DFT results

We ran PBE0-D3(BJ)//ωB97X-D3(BJ) on e + BH2(CF3) → CF3 + BH2+ + 2e (dissociative ionization, gas phase) (remark: not checked against measurements) and found that its thermodynamic threshold (T = 0 K) is 12.65 eV.
When a near-interface N dangling bond back-bonded to two Si for Si3N4 on Si(001) (0.4 Å into the Si from interface 1, total charge 0, reaction: N• + H2 → N-H + H) is calculated with HSE06 + transition-state theory with a kT/h prefactor (remark: one path at one site in one model; the released atom ends up bonded, not free; the reactants have a lower arrangement; not checked against measurements), the log10(k_f/s⁻¹) with zero-point energy correction at 125 °C is 10.6 and the log10(k_f/s⁻¹) with zero-point energy correction at 400 °C is 11.8.
We ran r2SCAN ΔSCF on r2SCAN+rVV10 geometries on a C atom (in C6H6N; bonded to H and 2 C, and to 2 Mo of the surface; one of 2 alike) of the adsorbed product of the step aniline → NHPh* + H* (aniline dissociates at a bond to H) on pristine molybdenum (110) substrate (at a coverage of 0.89/nm²) (remark: its lab check passed, but had no case like this; the product may have lower forms) and found that its C 1s core-level binding energy relative to E_F (calibrated against one experimental peak) is 284.59 eV.
We ran r2SCAN-D4//ωB97X-D3(BJ) on the process e⁻ + SiH3(NiPr2) → SiH3⁻ + NiPr2 (DEA, gas phase) (remark: not checked against measurements) and found that its thermodynamic threshold (T = 0 K) is 2.09 eV.
When a molybdenum monovacancy in pentamolybdenum trisilicide in I4/mcm (Wyckoff position 4b (Mo)) is calculated with PBEsol + dilute-defect thermodynamics (remark: not checked against measurements), the E_f,eff (low T, stoichiometric composition) is 1.22 eV.
We ran PBE0-D3(BJ)//ωB97X-D3(BJ) on the reaction RuF(g) → Ru(g) + F(g) (remark: not checked against measurements; includes a large, rough spin-orbit shift; an atom's spin-orbit lowering may be too small) and found that its D_0 is 4.20 eV.
We ran r2SCAN+rVV10 on an unsupported (110) nanosheet comprising 8 cationic layers of m-HfO2 (P21/c) (double-sided HF adsorption, 3 per side per 38 Å² cell) (remark: not checked against measurements) and found that its surface stress component parallel to the 5.25 Å lattice vector (positive = tensile) is 0.65 N/m, its surface stress component perpendicular to the 5.25 Å axis (positive in tension) is -0.07 N/m and its shear surface stress along the 5.25 Å cell edge (absolute value) is 0.23 N/m.
We ran r2SCAN + spin-orbit coupling on Pt3Al in P4/mbm (r2SCAN-relaxed structure) and found that its Sharvin conductance per unit area through the (001) plane is 0.362 ×10¹⁵ S/m², its Sharvin conductance per unit area through the (100) plane is 0.484 ×10¹⁵ S/m², its Sharvin conductance per unit area through the (110) plane is 0.500 ×10¹⁵ S/m², its Sharvin conductance per unit area through the (101) plane is 0.468 ×10¹⁵ S/m² and its Sharvin conductance per unit area through the (111) plane is 0.484 ×10¹⁵ S/m².
When Ni5Ga3 in Cmmm (with the a axis shorter than b) is calculated with RPBE + Boltzmann transport (remark: the same calculation in r2SCAN missed its lab check), the a-axis phonon-limited resistivity at 295 K is 14.1 μΩ·cm, the phonon-limited electrical resistivity along b at 295 K is 19.3 μΩ·cm, the phonon-limited electrical resistivity along c at 295 K is 15.7 μΩ·cm and the direction-averaged phonon-limited resistivity at 295 K is 16.1 μΩ·cm.
We ran r2SCAN + spin-orbit coupling + Boltzmann transport with a constant relaxation time on La2Zn5Pb in Cmcm (r2SCAN structure, axes a < c < b) (remark: the same calculation in r2SCAN missed its lab check on Hall coefficients for a constant mean free path; a component's sign depends on the scattering that is assumed; so anisotropic that a polycrystal's value can lie far from the mean) and found that its ordinary low-field Hall coefficient R_H for B ∥ a at 295 K (negative for electrons) is -6.38 ×10⁻¹⁰ m³/C, its low-field ordinary Hall constant at 295 K for a field applied along the b direction (positive if hole-like) is -2.03 ×10⁻¹⁰ m³/C, its low-field ordinary Hall coefficient R_H at 295 K for B ∥ c is 4.30 ×10⁻¹⁰ m³/C and its direction-averaged ordinary low-field Hall coefficient R_H at 295 K (negative for electrons) is -1.37 ×10⁻¹⁰ m³/C.
When a 5-atom Rh cluster on Ag(111) (lowest form found, unreacted with the surface) is calculated with GGA-PBEsol (remark: the same calculation in r2SCAN+rVV10 missed its lab check), the E_b = [n E_adatom/slab − E_cluster/slab − (n − 1) E_slab]/n is 1.41 eV, the energy required to detach a single atom from the cluster onto the bare surface as an isolated adatom is 1.79 eV, the excess energy per atom relative to the bulk metal is 1.86 eV, the energy released per atom on forming the adsorbed cluster from free gas-phase atoms (positive if exothermic) is 4.81 eV and the reaction energy for dissociation into adsorbed fragments of 3 and 2 atoms is 2.29 eV.
When a nitrogen–aluminum defect pair (N_O–Al_In) in bixbyite indium oxide (charge +1, on the In site with 6 O at 2.13 to 2.23 Å, atom: Al with 1 N at 1.93 Å and 5 O at 1.94 to 2.01 Å, part of the defect) is calculated with r²SCAN, the ground-state Bader charge of Al is 2.50 e.
When an F atom (bonded to Ge of the surface) of reacted XeF2 (split into Xe (with no bond to the surface), F (on Si) and F (on Ge)) on Si0.5Ge0.5(100)-(2×1) slab whose dimer atoms each carry one H (at a coverage of 0.82/nm²) is calculated with r2SCAN+rVV10 (remark: one random arrangement of the alloy; other products may be lower), the F–Ge bond length to the surface is 1.79 Å and the vertical offset Δz from the highest non-H atom of the pre-adsorption surface is 0.4 Å.
When O diffusion from a deeper to a shallower site at Al/Co-terminated CoAl(110) (1.5 O atoms/nm², from the lowest-energy site at a depth of 2.15–4.3 Å to the lowest-energy site within 2.15 Å below the surface) is calculated with rev-vdW-DF2 (remark: not checked against measurements), the ZPE-uncorrected overall barrier is 0.02 eV, the barrier zero-point correction ΔZPE is -0.02 eV and the attempt frequency ν_0 (T = 300 °C) is 7.5e+12 s⁻¹.
When AlCl2(H2O)4⁺ (aq) (octahedral structure, 2S + 1 = 1) is calculated with B3LYP-D4/C-PCM with no outer waters (remark: a structure keeps a stray imaginary mode), the maximum harmonic frequency ω_max is 3793 1/cm.
We ran RPBE ΔSCF on r2SCAN+rVV10 geometries on a surface Ir atom (bonded to 2 H and 9 Ir; 0.1 Å above the adsorbate-free surface's top heavy atom) beside reacted H2 (split into 2 × H (on Ir)) on pristine iridium (111) substrate (at a coverage of 0.98/nm²) (remark: other products may be lower) and found that its Ir 4f7/2 core-level binding energy relative to E_F (calibrated against one experimental peak) is 60.35 eV and its ΔBE(Ir 4f7/2) vs. the substrate peak is -0.45 eV.
When hafnium substituting for magnesium in magnesium aluminate spinel in Fd-3m is calculated with r2SCAN with HSE06 band edges (remark: spin-orbit coupling matters here, and is left out; less sure for a partly filled d or f shell; the host's gap may be too narrow), the (2+/+) level relative to the valence band maximum is 5.91 eV, the (2+/+) level's depth below the conduction band minimum is 1.28 eV, the (+/0) level relative to the valence band maximum is 6.80 eV and the (+/0) level's depth below the conduction band minimum is 0.38 eV.
We ran HSE on chlorine substituting for nitrogen in wurtzite aluminum nitride (q = +1, S = 1/2, approximate Cs symmetry) and found that its total aluminum spin population is 0.64 electrons, its total chlorine spin population is 0.00 electrons and its total nitrogen spin population is 0.35 electrons.
When the gas-phase reaction Y(nacnac)3 → Y(nacnac)2 + nacnac (nacnac: N,N'-dimethyl-2,4-pentanediiminato) is calculated with a collision-limit estimate on ωB97M-V//PBE0-D3(BJ) (remark: not checked against measurements; the functionals disagree widely), the upper-bound log10 k(p→∞) at 200 °C, with k in s⁻¹ is -32.3, the upper-bound log10 k(p→∞) at 300 °C, with k in s⁻¹ is -22.9 and the upper-bound log10 k(p→∞) at 400 °C, with k in s⁻¹ is -16.3.
We ran r2SCAN with HSE06 band edges on hydrogen substituting for oxygen in HZO in Cmmm (site 4g, first coordination shell of 1 Hf and 2 Zr, d_avg = 2.10 Å) (remark: the carriers may be the host's own; a further charge may be stable; this method missed its lab check) and found that its upper limit of the stable charge-state range is 1 e and its lowest stable defect charge state is 0.00 e.
When the band of the Si-H stretch of SiH bonded to three Si (5 modes per cell) at the reacting site before the step Si-H* + MoO2Cl2 → Si-MoO2Cl* + HCl on H/Si(110) at 1 ML coverage (one H atop each surface Si) (cell covering 1.3 square nanometres) is calculated with rev-vdW-DF2, the bond length averaged over the stretching bonds is 1.508 Å.
When the second transition state in the aqueous cleavage of the Si-O bond of Si(OH)3-OGe(OH)3 (a cluster model of SiGe's oxide) by HF with H3O⁺ (3 further explicit waters, etchant at 1 mol/L, its parts already together, associative path; at this point: H transfer) is calculated with B3LYP-D4/C-PCM, the Si–O distance to the leaving group is 1.824 Å and the imaginary frequency (absolute value) is 432 1/cm.
We ran transition-state theory on optB88-vdW//r2SCAN+rVV10 on the reaction CF3C2H4SH → C3H4F3S* + H* (by C-H scission) on clean (0001) surface of ruthenium (A = 1.01 nm², P = 10 Pa) (remark: r2SCAN+rVV10 missed its lab check on sticking probabilities; with estimated vibrations) and found that its log10 of the surface reaction rate constant relative to the adsorbed state, k in s⁻¹, T = 250 °C is 6.4.
We ran r2SCAN+rVV10 on the 180° domain wall on (31-40) in wurtzite SiC (an IDB* with a kink every 3½ cells, whose step moves those kinks, at -2% biaxial strain across the polar axis) (remark: not checked against measurements; small changes of the gap are unreliable) and found that its calculated energy gap (of a single domain, on the supercell's k-mesh) is 2.45 eV, its calculated energy gap (with the walls, on the supercell's k-mesh) is 2.57 eV, its VBM shift relative to a single domain is -0.03 eV and its ΔE_CBM (vs. single domain) is 0.09 eV.
When a surface Al atom (bonded to 5 O, and to O of the adsorbate; 1.9 Å below the adsorbate-free surface's top heavy atom) beside intact adsorbed SiMe3(OMe) on amorphous Al2O3 with 7.2 OH groups/nm² (at a coverage of 0.90/nm²) is calculated with r2SCAN ΔSCF on r2SCAN+rVV10 geometries (remark: its lab check passed, but had no case like this; one small patch, and a learned potential made the glass; the surface is metastable, as it has a lower form), the ΔBE(Al 2p3/2) vs. the substrate peak is 0.74 eV, the initial-state contribution to the Al 2p3/2 core-level shift relative to the substrate peak is 0.64 eV and the relaxation contribution to the Al 2p3/2 chemical shift with respect to the substrate peak is 0.10 eV.
When Ga on Al's site near the interface of amorphous Al2O3 on amorphous InGaZn4O7 (0.9 Å into the amorphous Al2O3 from interface 1, at a site bonded to 4 O, Fermi level at the VBM of amorphous InGaZn4O7, against α-Ga and fcc Al) is calculated with r²SCAN (remark: one site in one model; not checked against measurements), the E_f (q = 0) is 2.94 eV.
We ran RPBE//rev-vdW-DF2 on the breakup of surface-bound SiCl2F into surface-bound SiClF and Cl fragments on (021)-oriented, Si-terminated C49 TiSi2 (crystal axes chosen so that a < c < b) (remark: the barrier may be too low, as DFT didn't follow the whole path) and found that its activation energy (E_a) relative to the adsorbed reactant state is 0.51 eV.
We ran r2SCAN+rVV10 on a w-Al0.67Sc0.33N(0001) capacitor (Al(111) electrodes, shorted, V = 0) (8 cation planes thick, ordered alloy with zigzag chains of the rarer cation, fcc Al strained to fit the film, abrupt single-domain model, with 1/3 N removed and 1/3 O added for each outermost cation at its top interface) (remark: not checked against measurements; an electrode reconstructed) and found that its difference in average electron barrier height of the two interfaces (polarization up minus down) is -0.31 eV, its net energy change on reversing the polarization from down to up is 0.32 J m⁻² and its bias V_TE on the top electrode for degenerate ±P states (linear approximation) is -0.15 V.
When the gas-phase dissociation Cu(acac)(PH3) → Cu(PH3) + acac (acac: acetylacetonato) is calculated with r2SCAN-D4//ωB97X-D3(BJ) (remark: not checked against measurements), the D_0 is 4.38 eV.
When the gas-phase reaction BMe2(iPr) → BMe2 + iPr is calculated with CCSD(T)//PBE0-D3(BJ) (remark: not checked against measurements), the bond dissociation enthalpy, ΔH_298 is 402.5 kJ/mol.
When the reaction RuO4 → RuO4* (in which the surface's Si-N bond parts) at a full inhibitor layer of benzotriazole (bound by benzotriazole + NH2* → C6H4N3* + NH3; 3.4 per nm²) on amorphous Si3N4 with 4.3 NH2 and 4.3 NH per nm² (1.16 nm² cell, gas at 10 Pa) is calculated with transition-state theory on optB88-vdW//r2SCAN+rVV10 (remark: not checked against measurements; a structure isn't fully relaxed; from a constrained structure, not a true saddle; its edge-sharing tetrahedra may be unusually reactive; one patch of a glass that a learned potential made; the final products' energy is unknown; the slab has a lower form; with estimated vibrations), the common logarithm of the net per-site reaction rate in s⁻¹ at 150 °C, competition from other reactions ignored is -34.1, the common logarithm of the net per-site reaction rate in s⁻¹ at 250 °C, competition from other reactions ignored is -27.4 and the common logarithm of the net per-site reaction rate in s⁻¹ at 350 °C, competition from other reactions ignored is -22.9.
We ran PBE0-D3(BJ)/SMD//B3LYP-D4 on the conversion of HF and GeH(OH)2(GeH3) to GeH4 and GeHF(OH)2 in an aqueous medium (in pure water, 1 M undissociated molecules, continuum solvation only) (remark: checked against only a few measurements; the continuum hydrates HF too weakly) and found that its Δ_rG(25 °C) is -37.2 kJ/mol.